Calculated properties

Mn₆CN₂ (space group P3̄1m), neutral N self-interstitial, 27-site supercell, all Δμ = 0 relative to the elemental phases / WC (remark: doubtful: it includes the strain energy of another functional's geometry) / ΔEf: -0.51 eV
PdSr₂Ge₂ (space group C2/m) / r2SCAN+SOC / theoretical bandgap energy: 0.00 eV
In₄Au₃AgO₈ (space group R3̄m) / r²SCAN / ΔEf: -1.20 eV/atom
BaC2 (space group C2/c), (010) surface, 4.7 Å film / HSE / γ_surf: 0.57 J/m2
VMoW₂O₈ (space group Cmm2) / r²SCAN / ΔEf: -2.23 eV/atom
Li₂SeO₄ (space group P4₁22) / GGA-PBEsol / K0: 82 GPa
(110)-oriented Cu₉Ag surface (space group P4/mmm), 5.5 Å thick / HSE / E_vac − EF: 4.47 eV
Si₄C₃Sn (space group R3m) / GGA-PBEsol / density of states N(E) averaged over approximately EF ± 0.4 eV: 0.141 states/eV per atom